DFT results

zinc-blende BP (F-43m), Bi on P's site; HSE06; closest bismuth–boron distance, charge state 0 2.18 Å; displacement of Bi from the lattice site in charge state 0 0.02 Å